Simulation summary

Compound  Symmetry  Case  Method  Remark  Result
CmTi₂O₆  C2/m  -  r2SCAN+U  -  density 6.49 g/cm³; energy above competing phases 35 meV/atom
lead telluride (Pb₂Te₃)  C2/c  hydrogen at an interstitial site  r2SCAN+rVV10, against HSE06's band edges  -  formation energy of interstitial H⁺ at the valence-band top 1.04 eV
sodium copper tin oxide (NaCu₃Sn₂O₆)  C2/m  -  r2SCAN  -  volume 13 Å³/atom
scandium cobalt silicide (ScCoSi)  Pnma  -  r2SCAN  -  formation energy -0.8 eV/atom
Ba₄ScHfTa₂O₁₂  R3̄m  -  r2SCAN  -  bulk modulus 170 GPa
B2TeO6  R-3  -  HSE06  -  computed least direct gap 5.44 eV; computed band gap with spin-orbit coupling 5.17 eV
MnIn₁₄GeTe₈Se₁₆  Cm  -  r2SCAN+rVV10  -  shear modulus 12 GPa; Young's modulus 29 GPa
scandium hafnium nitride (ScHfN₂)  P6₃/mmc  -  r2SCAN  -  shear modulus 163 GPa; Young's modulus 401 GPa
silver copper tantalum telluride (AgCu₂TaTe₄)  P4̄2m  (001) face  r2SCAN  -  surface energy 0.3 J/m2
Zr₂O₃(OH)₂  P2₁/c  -  DD-r2SCANH with spin-orbit coupling  -  computed band gap 6.6 eV
lanthanum magnesium silicide (La₂MgSi₂)  P4/mbm  -  r2SCAN  -  mean energy of a set of vacancies 2.07 eV
VNi4Pt6Au3  P4/mmm  -  r2SCAN  the magnetic order is undecided  largest atomic moment 1.02 μB; magnetisation 0.28 T; size of the spin polarisation at Fermi level 42 %; lead of parallel spins over the best other order 1 meV per magnetic atom